{"formula": "lanthanum copper oxide La2Cu2O5", "sg": "P4_2/m", "xc": "r2SCAN meta-GGA", "bulk over shear modulus": 2.62, "longitudinal sound speed [km/s]": 5.66, "transverse sound speed [km/s]": 2.85, "mean sound speed [km/s]": 3.19, "Debye temperature [K]": 398, "minimum lattice thermal conductivity [W/(m K)]": 1.1}
{"formula": "strontium gold silicide Sr2AuSi3", "sg": "Fmmm", "xc": "r2SCAN meta-GGA", "bulk modulus [GPa]": 70}
{"formula": "copper thiochromite", "sg": "Pnma", "xc": "r2SCAN meta-GGA", "mean Bader basin volume (Cu) [Å³]": 12.3, "mean Bader basin volume (Cr) [Å³]": 9.7, "mean Bader basin volume (S) [Å³]": 21.7}
{"formula": "copper manganese titanium sulfide CuMnTiS4", "sg": "Imma", "xc": "r2SCAN meta-GGA", "remark": "metallic, and in good metals electrons carry most of the heat", "bulk over shear modulus": 2.56, "longitudinal sound speed [km/s]": 5.83, "transverse sound speed [km/s]": 2.96, "mean sound speed [km/s]": 3.31, "Debye temperature [K]": 378, "minimum lattice thermal conductivity [W/(m K)]": 0.96}
{"formula": "Lu3Be2Si4", "sg": "C2/m", "xc": "r2SCAN meta-GGA", "mean interband ε2 from 800 to 2500 nm": 16}
{"formula": "CaOs2P2", "sg": "I4/mmm", "case": "189Os Mössbauer spectrum", "xc": "r2SCAN meta-GGA", "isomer shift against a source of ¹⁸⁹Ir (Os) [mm/s]": 0.77}
{"formula": "BaZnMnF6", "sg": "P312", "xc": "r²SCAN+U", "energy above hull [meV/atom]": 29, "density [g/cm³]": 4.26}
{"formula": "L12 PdAu3", "sg": "Pm-3m", "xc": "r2SCAN meta-GGA", "wavelength (dip in reflectance) [nm]": 510, "reflectance (dip in reflectance) [%]": 48}
{"formula": "Sc2MgAg2Au2In", "sg": "P-4m2", "xc": "r2SCAN meta-GGA", "mean Bader basin volume (Sc) [Å³]": 11.2, "mean Bader basin volume (Mg) [Å³]": 5.9, "mean Bader basin volume (Ag) [Å³]": 22.9, "mean Bader basin volume (Au) [Å³]": 28.2, "mean Bader basin volume (In) [Å³]": 19.6}
{"formula": "CsYZnO3", "sg": "Cmcm", "xc": "r2SCAN meta-GGA", "nearest neighbours (Zn–O) [Å]": 1.90, "nearest neighbours (Y–O) [Å]": 2.30, "nearest neighbours (Cs–O) [Å]": 3.16}
{"formula": "NaMn2AsO6", "sg": "R3", "xc": "HSE06 hybrid DFT", "sizes of the largest moments within atomic spheres (Mn) [μB]": 4.17}
{"formula": "Ta3Ru4Zn intermetallic", "sg": "Pmmm", "xc": "r2SCAN meta-GGA", "nearest neighbours (Ta–Ru) [Å]": 2.62, "nearest neighbours (Ru–Zn) [Å]": 2.70}
{"formula": "praseodymium palladium germanide PrPd2Ge", "sg": "Pnma", "xc": "r2SCAN meta-GGA", "shear modulus [GPa]": 35.8, "Young's modulus [GPa]": 97.2, "Poisson ratio": 0.36, "density [g/cm³]": 9.10, "hydrostatic bulk modulus [GPa]": 114, "universal anisotropy index": 0.33}
{"formula": "YPd2Zn2 intermetallic", "sg": "P2_1/m", "xc": "r2SCAN meta-GGA", "remark": "metallic, and in good metals electrons carry most of the heat", "bulk over shear modulus": 4.52, "longitudinal sound speed [km/s]": 3.87, "transverse sound speed [km/s]": 1.60, "mean sound speed [km/s]": 1.81, "Debye temperature [K]": 207, "minimum lattice thermal conductivity [W/(m K)]": 0.58}
{"formula": "Zr2NH2", "sg": "P-3m1", "xc": "r2SCAN meta-GGA", "plasma frequency [eV]": 6.22, "rms Fermi velocity [×10⁵ m/s]": 6.73, "resistivity times mean free path [×10⁻¹⁶ Ω m²]": 9.36, "lowest plasma frequency [eV]": 5.76, "highest plasma frequency [eV]": 7.06, "resistivity times mean free path along best axis [×10⁻¹⁶ Ω m²]": 7.68}
{"formula": "sodium scandium ruthenium oxide Na3Sc2RuO6", "sg": "C2/m", "xc": "r2SCAN meta-GGA", "volume [Å³/atom]": 11.3}
{"formula": "Ag6Zn5Sn intermetallic", "sg": "P2/m", "xc": "r2SCAN meta-GGA", "mean Bader basin volume (Ag) [Å³]": 18.1, "mean Bader basin volume (Zn) [Å³]": 13.8, "mean Bader basin volume (Sn) [Å³]": 20.4}
{"formula": "Ti6Ir5Pd", "sg": "C2/m", "xc": "r2SCAN meta-GGA", "elastic constant (C11) [GPa]": 375, "elastic constant (C12) [GPa]": 142, "elastic constant (C13) [GPa]": 176, "elastic constant (C22) [GPa]": 356, "elastic constant (C23) [GPa]": 166, "elastic constant (C33) [GPa]": 350}
{"formula": "Ca2Ir2GaAl3 intermetallic", "sg": "Cm", "xc": "r2SCAN meta-GGA", "reflectance (450 nm) [%]": 43, "reflectance (550 nm) [%]": 52, "reflectance (633 nm) [%]": 62, "reflectance (650 nm) [%]": 62}
{"formula": "calcium silicide Ca3Si", "sg": "Pnma", "xc": "r2SCAN meta-GGA", "volume [Å³/atom]": 31.8}
{"formula": "Y10FeCd3 intermetallic", "sg": "P6_3/mmc", "xc": "r2SCAN meta-GGA", "mean Bader basin volume (Y) [Å³]": 24.0, "mean Bader basin volume (Fe) [Å³]": 35.3, "mean Bader basin volume (Cd) [Å³]": 38.1}
{"formula": "MgPdGa", "sg": "P-6m2", "xc": "r2SCAN meta-GGA", "mean Bader basin volume (Mg) [Å³]": 5.8, "mean Bader basin volume (Pd) [Å³]": 24.0, "mean Bader basin volume (Ga) [Å³]": 19.2}
{"formula": "NaTlSn2I6", "sg": "R3", "xc": "r²SCAN+rVV10", "nearest neighbours (Sn–I) [Å]": 3.08, "nearest neighbours (Na–I) [Å]": 3.19, "nearest neighbours (Tl–I) [Å]": 3.41}
{"formula": "Mn(CO3)2", "sg": "P21/c", "xc": "r²SCAN+U", "mean spins with what they induce (Mn) [μB]": 3}